First-principles data

compound, system, functional, remark, result
the gas-phase reaction BMe2(NHEt) → BHMe2 + HN=CHMe, -, CCSD(T)//PBE0-D3(BJ), not checked against measurements, single-step enthalpy barrier at 298 K 231.1 kJ mol⁻¹
gas-phase reaction SiH3(NsBu2) + H2O → SiH2(NsBu2)(OH) + H2, -, ωB97M-V//PBE0-D3(BJ), not checked against measurements; the barrier from the reactants' complex may be much higher, "ΔH‡ (298 K), one step, relative to separated reactants 131.3 kJ mol⁻¹; ΔG‡ (298 K, 1 bar), one step, relative to separated reactants 180 kJ mol⁻¹; ΔG‡ (500 K, 1 bar), one step, relative to separated reactants 214 kJ mol⁻¹; ΔG‡ (700 K, 1 bar), one step, relative to separated reactants 248 kJ mol⁻¹"
gas-phase reaction AsH2Et → AsH3 + C2H4, -, ωB97M(2)//PBE0-D3(BJ), not checked against measurements, single-step enthalpy barrier at 298 K 277.3 kJ mol⁻¹
gas-phase reaction Si(OCH3)3(CH2CH2CH3) + Si(OH)3(Si(OH)3) → Si(OCH3)2(Si(OH)3)(CH2CH2CH3) + Si(OH)3(OCH3), "second reactant: a molecular model of an oxygen vacancy, which is an Si-Si bond; surface modeled: silica", PW6B95-D3(BJ)//ωB97X-D3(BJ), not checked against measurements, ΔH‡(298 K) relative to separated reactants on the singlet surface 109.0 kJ mol⁻¹
the gas-phase silylation MoO2F2 + SiH2Cl2 → MoO2(SiHCl2)F + HF, -, r²SCAN-D4//ωB97X-D3(BJ), not checked against measurements, ΔH‡(298 K) relative to separated reactants on the singlet surface 160.6 kJ mol⁻¹
gas-phase reaction W(OMe)6 → WH(OMe)5 + HCHO, -, r²SCAN-D4//PBE0-D3(BJ), not checked against measurements, single-step enthalpy barrier at 298 K 227.9 kJ mol⁻¹
homogeneous gas-phase silylation step TaBr5 + SiH4 → Ta(SiH3)Br4 + HBr, -, PW6B95-D3(BJ)//ωB97X-D3(BJ), not checked against measurements, ΔH‡(298 K) relative to separated reactants on the singlet surface 125.8 kJ mol⁻¹
the gas-phase protolysis MoO2Cl2 + (CH3)3CNH2 → MoO2((CH3)3CNH)Cl + HCl, -, PW6B95-D3(BJ)//ωB97X-D3(BJ), the same calculation in ωB97M-V missed its lab check on activation energies, ΔH‡(298 K) relative to separated reactants on the singlet surface 37.1 kJ mol⁻¹
the gas-phase protolysis SiH3CH3 + HCl → SiH3Cl + CH4, -, ωB97M-V//ωB97X-D3(BJ), this method missed its lab check on activation energies, ΔH‡(298 K) relative to separated reactants on the singlet surface 166.2 kJ mol⁻¹
the gas-phase reaction SiH3(nBu) → SiH2 + butane, -, PBE0-D3(BJ), the same calculation in ωB97M-V missed its lab check, single-step enthalpy barrier at 298 K 279.0 kJ mol⁻¹; one-step activation entropy at 298 K and 1 bar 9 J/(mol K)
gas-phase reaction W(NEtMe)6 → W(NHMe)(NEtMe)5 + C2H4, -, ωB97M(2)//PBE0-D3(BJ), not checked against measurements, single-step enthalpy barrier at 298 K 277.5 kJ mol⁻¹
the gas-phase reaction RuO4 + SiH3NHSiH3 → RuO3(N(SiH3)2)(OH), second reactant: a molecular model of an imide bridge; surface modeled: silicon nitride, ωB97M-V//ωB97X-D3(BJ), "not checked against measurements; spin-contaminated; part of the path wasn't followed, so the barrier may be higher", ΔH‡(298 K) relative to separated reactants on the singlet surface 135.2 kJ mol⁻¹
vapor-phase ligand metathesis of SiHCl3 with SiH2Cl2 giving SiCl4 and SiH3Cl, -, PW6B95-D3(BJ)//ωB97X-D3(BJ), not checked against measurements, ΔH‡(298 K) relative to separated reactants on the singlet surface 175.5 kJ mol⁻¹
gas-phase reaction SiH3OCH(CH2N(CH3)2)(CH3) → CH3N(CH3)CH2C(CH3)O + SiH4, -, CCSD(T)//PBE0-D3(BJ), the same calculation in ωB97M-V missed its lab check on main-group barriers, single-step activation enthalpy at 298 K 259.1 kJ mol⁻¹
the gas-phase protolysis ZrF4 + CH3OH → Zr(CH3O)F3 + HF, -, PBE0-D3(BJ)//ωB97X-D3(BJ), the same calculation in ωB97M-V missed its lab check on activation energies; the saddle lies below the separated products, ΔH‡(298 K) relative to separated reactants on the singlet surface -6.1 kJ mol⁻¹
gas-phase reaction SnH3Et → SnH4 + C2H4, -, ωB97M-V//PBE0-D3(BJ), not checked against measurements, single-step enthalpy barrier at 298 K 350.7 kJ mol⁻¹; Gibbs free energy of activation at 298 K and 1 bar (one step) 352 kJ mol⁻¹; Gibbs free energy of activation at 500 K and 1 bar (one step) 353 kJ mol⁻¹; Gibbs free energy of activation at 700 K and 1 bar (one step) 354 kJ mol⁻¹
gas-phase reaction Si3H8 → SiH3SiSiH3 + H2, -, r²SCAN+rVV10//PBE0-D3(BJ), the same calculation in ωB97M-V missed its lab check on main-group barriers; the saddle lies below the separated products, single-step activation enthalpy at 298 K 187.7 kJ mol⁻¹
gas-phase reaction HF + Si(NH2)3 → H + SiF(NH2)3, "second reactant: a molecular model of a K centre, which is a threefold Si with an unpaired electron; surface modeled: silicon nitride", PBE0-D3(BJ)//ωB97X-D3(BJ), not checked against measurements, ΔH‡(298 K) relative to separated reactants on the doublet surface 30.5 kJ mol⁻¹
vapor-phase conversion of GaF3 and CH3 into GaF2 and CH3F by an abstraction mechanism, -, r²SCAN-D4//ωB97X-D3(BJ), the same calculation in ωB97M-V missed its lab check on activation energies, ΔH‡(298 K) relative to separated reactants on the doublet surface 81.6 kJ mol⁻¹
gas-phase reaction SiH3Me + HF → SiH2MeF + H2, -, ωB97M(2)//PBE0-D3(BJ), not checked against measurements; the barrier from the reactants' complex may be much higher, "ΔH‡ (298 K), one step, relative to separated reactants 127.1 kJ mol⁻¹"
vapor-phase ligand metathesis of SiH(CH3)3 with Si2H6 giving SiH2(CH3)2 and CH3SiH2SiH3, -, ωB97M-V//ωB97X-D3(BJ), not checked against measurements, ΔH‡(298 K) relative to separated reactants on the singlet surface 289.4 kJ mol⁻¹
homogeneous gas-phase silylation step Al(CH3)2Cl + SiH4 → Al(SiH3)(CH3)2 + HCl, -, PW6B95-D3(BJ)//ωB97X-D3(BJ), not checked against measurements; the saddle lies below the separated products, ΔH‡(298 K) relative to separated reactants on the singlet surface 158.7 kJ mol⁻¹
gas-phase reaction Te(tBu)2 + NH3 → Te(tBu)(NH2) + isobutane, -, PBE0-D3(BJ), not checked against measurements; the barrier from the reactants' complex may be much higher, "ΔH‡ (298 K), one step, relative to separated reactants 219.7 kJ mol⁻¹; Eyring activation entropy of one step at 298 K and 1 bar, with separated reactants as reference -142 J/(mol K)"
bimolecular oxidative-addition reaction between Ir(CH2CHCH2)(CO)2(g) and SiH2Cl2(g) producing IrH(CH2CHCH2)(SiHCl2)(CO)2(g), -, r²SCAN-D4//ωB97X-D3(BJ), the same calculation in ωB97M-V missed its lab check on activation energies, ΔH‡(298 K) relative to separated reactants on the singlet surface -5.7 kJ mol⁻¹
gas-phase reaction HfCpCl3 + B(OH)(OSiH3)2 → Hf(OB(OSiH3)2)CpCl2 + HCl, second reactant: a molecular model of boron's hydroxyl; surface modeled: silica, ωB97M-V//ωB97X-D3(BJ), not checked against measurements, ΔH‡(298 K) relative to separated reactants on the singlet surface 19.7 kJ mol⁻¹
gas-phase reaction Si(tBu)(OMe)3 → SiH(OMe)3 + Me2C=CH2, -, CCSD(T)//PBE0-D3(BJ), not checked against measurements, single-step enthalpy barrier at 298 K 345.4 kJ mol⁻¹
gas-phase reaction Sc(Me-amd)Cp2 → Sc(CH3)Cp2 + CH3NCNCH3, "Me-amd: N,N'-dimethylacetamidinate", PBE0-D3(BJ), "the same calculation in ωB97M-V missed its lab check on main-group barriers; the saddle lies below the separated products; a bond opens before this saddle, over an unknown barrier", "single-step activation enthalpy at 298 K 243.2 kJ mol⁻¹; ΔS‡(298 K, 1 bar), single step -8 J/(mol K)"
gas-phase reaction Zr(N(CH3)2)4 + SiH3NHSiH3 → Zr(N(SiH3)2)(N(CH3)2)3 + HN(CH3)2, second reactant: a molecular model of an imide bridge; surface modeled: silicon nitride, ωB97M-V//ωB97X-D3(BJ), not checked against measurements, ΔH‡(298 K) relative to separated reactants on the singlet surface -11.8 kJ mol⁻¹
gas-phase reaction HfCl4 + Si(OH)(OSiH3)3 → Hf(OH)Cl3 + SiCl(OSiH3)3, second reactant: a molecular model of a lone silanol; surface modeled: silica, PBE0-D3(BJ)//ωB97X-D3(BJ), "not checked against measurements; the saddle lies below the separated products; another of the model's groups binds in the highest saddle, which may lie too low", ΔH‡(298 K) relative to separated reactants on the singlet surface 11.2 kJ mol⁻¹
the gas-phase protolysis CoCp(CO)2 + N2H4 → Co(NH2NH)(CO)2 + CpH, -, ωB97M-V//ωB97X-D3(BJ), this method missed its lab check on activation energies, ΔH‡(298 K) relative to separated reactants on the singlet surface 156.8 kJ mol⁻¹
gas-phase reaction WOCl4 + H2 → W(O)HCl3 + HCl, -, ωB97M(2)//PBE0-D3(BJ), not checked against measurements, "ΔH‡ (298 K), one step, relative to separated reactants 155.3 kJ mol⁻¹"
gas-phase reaction Al(dmap)I2 → Al(CH3N(CH2)CH3)I2 + CH3CHO, dmap: 1-dimethylamino-2-propoxide, ωB97M-V//PBE0-D3(BJ), this method missed its lab check on main-group barriers; the saddle lies below the separated products, single-step activation enthalpy at 298 K 260.8 kJ mol⁻¹